* tungsten at the Σ3 (110) twist boundary in body-centered cubic molybdenum, solute coverage of one atom per 0.84 nm²: RPBE (remark: only its sign in r2SCAN was checked against measurements) Rice-Wang change in work of separation per solute atom, solute at its most stable site on either fracture surface (negative if embrittling) 0.00 eV
* Al at the (10-13)[1-210] symmetric tilt grain boundary in hcp Ru, one solute atom per 0.67 nm²: DFT (PBEsol) (remark: only its sign in r2SCAN was checked against measurements) Rice-Wang change in work of separation per solute atom, solute at its most stable site on either fracture surface (negative if embrittling) -0.84 eV
* O segregated at the Σ9 (114)[1-10] symmetric tilt grain boundary in fcc Cu, solute coverage of one atom per 1.08 nm²: DFT (PBEsol) (remark: only its sign in r2SCAN was checked against measurements) effect of solute on work of separation, per solute atom, Rice-Wang (positive = cohesion-enhancing, negative = embrittling), without solute rearrangement to other surface sites -1.44 eV